| Crystal | Space group | Method | Remark | Formation energy [eV per atom] |
|---|---|---|---|---|
| rhombohedral Mn2Fe3Pt3 | R-3m | PET-OMat-S (machine-learned potential) | not the ground state | -0.1 |